Calculated properties

Sc3Sb2Te (P63/mmc) by r2SCAN+rVV10 (remark: metallic, and in good metals electrons carry most of the heat) => electronic thermal conductivity at 300 K from the Wiedemann–Franz law (r2SCAN) 26 W/mK, B/G ratio 1.67, compressional wave velocity 4.82 km s⁻¹, transverse speed of sound 2.78 km s⁻¹, average elastic wave velocity v_m 3.09 km s⁻¹, Debye temperature 313 K, κ_L,min 0.67 W/mK
ordered Ba0.5Sr0.5Zn2 (Imm2) by r2SCAN (remark: metallic, and in good metals electrons carry most of the heat) => electronic part of the thermal conductivity at 300 K derived from the electrical resistivity via the W–F law 9.8 W/mK, B/G ratio 3.29, compressional wave velocity 3.02 km s⁻¹, transverse speed of sound 1.40 km s⁻¹, average elastic wave velocity v_m 1.58 km s⁻¹, Debye temperature 162 K, κ_L,min 0.38 W/mK
Pd4CuGaAs (P4/mmm) by r2SCAN (remark: metallic, and in good metals electrons carry most of the heat) => κ_e at 300 K (Wiedemann–Franz, PBEsol) 44 W/mK, B/G ratio 3.93, compressional wave velocity 4.61 km s⁻¹, transverse speed of sound 2.01 km s⁻¹, average elastic wave velocity v_m 2.27 km s⁻¹, Debye temperature 274 K, κ_L,min 0.79 W/mK
YPd7 (Fm-3m) by r2SCAN (remark: metallic, and in good metals electrons carry most of the heat) => electronic part of the thermal conductivity at 300 K derived from the electrical resistivity via the W–F law 64 W/mK, B/G ratio 3.32, compressional wave velocity 4.52 km s⁻¹, transverse speed of sound 2.09 km s⁻¹, average elastic wave velocity v_m 2.36 km s⁻¹, Debye temperature 279 K, κ_L,min 0.76 W/mK
TmNiGe (Pnma) by r2SCAN (remark: metallic, and in good metals electrons carry most of the heat) => electronic part of the thermal conductivity at 300 K derived from the electrical resistivity via the W–F law 21 W/mK, B/G ratio 1.78, compressional wave velocity 4.64 km s⁻¹, transverse speed of sound 2.63 km s⁻¹, average elastic wave velocity v_m 2.93 km s⁻¹, Debye temperature 340 K, κ_L,min 0.84 W/mK
ZrTa2Al4 (I4/mmm) by r2SCAN (remark: metallic, and in good metals electrons carry most of the heat) => electronic part of the thermal conductivity at 300 K derived from the electrical resistivity via the W–F law 20 W/mK, B/G ratio 1.45, compressional wave velocity 6.04 km s⁻¹, transverse speed of sound 3.62 km s⁻¹, average elastic wave velocity v_m 4.01 km s⁻¹, Debye temperature 460 K, κ_L,min 1.1 W/mK
Ta5Ru3 (Cmmm) by r2SCAN (remark: metallic, and in good metals electrons carry most of the heat) => κ_e at 300 K (Wiedemann–Franz, PBEsol) 25 W/mK, B/G ratio 2.41, compressional wave velocity 5.06 km s⁻¹, transverse speed of sound 2.61 km s⁻¹, average elastic wave velocity v_m 2.93 km s⁻¹, Debye temperature 345 K, κ_L,min 0.90 W/mK
ZrIrGa5 (P4/mmm) by r2SCAN (remark: metallic, and in good metals electrons carry most of the heat) => electronic part of the thermal conductivity at 300 K derived from the electrical resistivity via the W–F law 25 W/mK, B/G ratio 2.47, compressional wave velocity 4.65 km s⁻¹, transverse speed of sound 2.38 km s⁻¹, average elastic wave velocity v_m 2.67 km s⁻¹, Debye temperature 309 K, κ_L,min 0.79 W/mK
MgNi4As2 (P42/mnm) by r2SCAN (remark: metallic, and in good metals electrons carry most of the heat) => electronic part of the thermal conductivity at 300 K derived from the electrical resistivity via the W–F law 24 W/mK, B/G ratio 3.45, compressional wave velocity 5.34 km s⁻¹, transverse speed of sound 2.44 km s⁻¹, average elastic wave velocity v_m 2.75 km s⁻¹, Debye temperature 346 K, κ_L,min 1.0 W/mK
Y3ZrN4 (Cmmm) by r2SCAN (remark: metallic, and in good metals electrons carry most of the heat) => electronic part of the thermal conductivity at 300 K derived from the electrical resistivity via the W–F law 44 W/mK, B/G ratio 1.34, compressional wave velocity 7.87 km s⁻¹, transverse speed of sound 4.81 km s⁻¹, average elastic wave velocity v_m 5.31 km s⁻¹, Debye temperature 658 K, κ_L,min 1.7 W/mK
MoPd4 (I4/m) by r2SCAN (remark: metallic, and in good metals electrons carry most of the heat) => electronic part of the thermal conductivity at 300 K derived from the electrical resistivity via the W–F law 29 W/mK, B/G ratio 2.62, compressional wave velocity 5.31 km s⁻¹, transverse speed of sound 2.67 km s⁻¹, average elastic wave velocity v_m 2.99 km s⁻¹, Debye temperature 363 K, κ_L,min 0.98 W/mK
SrCu2Al3 (P6/mmm) by r2SCAN (remark: metallic, and in good metals electrons carry most of the heat) => electronic part of the thermal conductivity at 300 K derived from the electrical resistivity via the W–F law 73 W/mK, B/G ratio 1.34, compressional wave velocity 6.02 km s⁻¹, transverse speed of sound 3.68 km s⁻¹, average elastic wave velocity v_m 4.06 km s⁻¹, Debye temperature 462 K, κ_L,min 1.1 W/mK